| Compound | Symmetry | Case | Theory | Calculated band gap [eV] |
|---|---|---|---|---|
| BaZn2P2 | I4/mmm | - | MS1 | 0.21 |
| Cu2CdSnSTe3 | Cm | at 1.5 GPa | HSE06 | 0.84 |
| Rb2SiGeH6 | Pm | - | r2SCANh+SOC | 3.01 |
| GeSi7 | I-42m | +1% biaxial strain in the (001) plane | revTPSS | 0.36 |
| YCuS$_{2}$ | P3m1, #156 | on the lattice of YCuSe2 | HSE06 | 2.80 |
| Pt$_{4}$Te$_{4}$SSe$_{3}$ | Cm, #8 | - | HISS | 0.00 |
| monoclinic aluminum orthoniobate | C2/m, #12 | +1.5% uniaxial strain along [010] | HSE06 | 5.07 |
| Cd$_{4}$Hg$_{2}$S$_{3}$Se$_{3}$ | Cm, #8 | - | HISS | 1.57 |